Calculated properties

ScTiN in Pnma / r²SCAN+rVV10 / density of states within about 0.4 eV of the Fermi level 0.719 states/eV per atom
KScTl2I6 (potassium scandium thallium iodide) in #146, neutral vacant thallium site (site 1 of 2), 30-atom supercell / HSE06 / calculated widest gap near the Fermi level 2.603 eV / calculated gap between filled and empty levels 0.447 eV / net spin moment of the cell 1 μB / largest spin moment on one atom 0.201 μB
permingeatite (Cu3SbSe4), palladium-on-antimony substitution, 1 in every 4 substituted / r²SCAN+SOC (remark: doubtful: it includes the strain energy of another functional's geometry) / substitution energy 0.3 eV
Nb10Sn7 intermetallic in #162, neutral niobium interstitial, 34-atom supercell / HSE06 / density of states within about 0.4 eV of the Fermi level 0.472 states/eV per atom